Computed values

amorphous In-Ga-Zn oxide (In:Ga:Zn = 2:3:1), In atom (with a share of the trapped electrons; neighbours O at 2.12, 2.14, 2.16 and 2.42 Å; nearest metal Ga at 2.80 Å; 2.63 Å from the defect) at interstitial H (charge -1; as a hydroxyl; nearest metals Zn at 2.4 Å, Zn at 2.5 Å, In at 2.6 Å, Ga at 2.9 Å and Ga at 3.3 Å) by LAK ΔSCF on r2SCAN geometries (remark: not checked against measurements; a learned potential made the glass; metals trap two of the electrons, and in HSE06 such forms are almost never as stable as charge +1; includes a lasting rearrangement of the glass; without the cell's charged background, about 0.2 eV higher per unit of positive charge) -> In 3d BE shift vs. mean In BE of the defect-free film -0.23 eV
amorphous mixed oxide of indium, gallium and zinc in the atomic proportions 3:1:2, In atom (with a share of the trapped electrons; neighbours O at 2.10, 2.20, 2.33 and 2.42 Å; nearest metal In at 2.78 Å; 1.88 Å from the defect) at an O vacancy (charge 0; the missing O was bonded to 3 In and 1 Ga; nearest metals In at 1.9 Å, In at 2.1 Å, In at 2.3 Å, Ga at 2.9 Å and Zn at 3.3 Å) by r2SCAN ΔSCF (remark: not checked against measurements; a learned potential made the glass) -> In 3d BE shift vs. mean In BE of the defect-free film -0.25 eV
amorphous In2O3, In atom (neighbours O at 2.05, 2.11, 2.16 and 2.19 Å; H at 1.88 Å; nearest metal In at 3.25 Å; 1.88 Å from the defect) at interstitial H (charge -1; as H on metal; nearest metals In at 1.9 Å, In at 2.7 Å, In at 2.9 Å, In at 3.1 Å and In at 3.2 Å) by HSE06 ΔSCF on r2SCAN geometries (remark: not checked against measurements; a learned potential made the glass; usually not the lowest form at this charge; without the cell's charged background, about 0.2 eV higher per unit of positive charge) -> In 3d BE shift vs. mean In BE of the defect-free film -0.48 eV
indium zinc oxide (amorphous, 1 In per 2 Zn), In atom (with a share of the trapped electrons; neighbours O at 2.17, 2.20, 2.23, 2.24 and 2.24 Å; nearest metal Zn at 3.17 Å; 2.1 Å from the defect) at an O vacancy (charge 0; the missing O was bonded to 2 In and 2 Zn; nearest metals Zn at 1.7 Å, In at 2.1 Å, In at 2.1 Å, Zn at 2.7 Å and Zn at 3.3 Å) by r2SCAN ΔSCF (remark: not checked against measurements; a learned potential made the glass; it may ionize in a larger cell) -> In 3d BE shift vs. mean In BE of the defect-free film -0.07 eV